Calculated properties

| formula | system | functional | remark | preferred charge state for a Fermi level at the valence band top of amorphous HfO$_2$ [e] | stable charge state at the CBM of amorphous HfO$_2$ [e] |
|---|---|---|---|---|---|
| O-deficient site (V_O) with added F close to the a-HfO$_2$/a-SiO$_2$ interface | at a depth of 1.5 Å in amorphous SiO$_2$ from interface 1 | HISS | one site in one model; shallow levels aren't counted | 1 | -1 |